## gas-phase electron–SnOBr collision process yielding the SnO⁺ fragment ion, a neutral Br atom and 2 free electrons
B2GP-PLYP-D3(BJ)//ωB97X-D3(BJ) results
remark: not checked against measurements
thermochemical reaction threshold ΔE(0 K): 10.92 eV

## elementary step cyclo[CH2CH2CH2CH2CH]* → cyclo[CH2CH2CH2CHCH]* + H* on the Al/Ir-terminated IrAl(110) surface
harmonic transition-state theory on rev-vdW-DF2 results
remark: this method missed its lab check on barriers
log10(kf/s⁻¹) at 200 °C: 8.6
log10(kf/s⁻¹) at 300 °C: 9.3
log10(kf/s⁻¹) at 400 °C: 9.7
lg(k_rev/s⁻¹) at 300 °C, site-normalised, unit coverages: 1.8